Simulation summary

Formula & Symmetry & Functional & Average interband ε₂ between 800 and 2500 nm \\
\hline
ScHf$_{2}$Ga$_{9}$ & P4/mmm & r2SCAN meta-GGA & 42 \\
Dy$_{3}$Cu$_{4}$Sn$_{4}$ & Immm & r2SCAN meta-GGA & 22 \\
TiIrP & Pnma & r2SCAN meta-GGA & 30 \\
Ba3GaGe3 & Imm2 & r2SCAN meta-GGA & 14 \\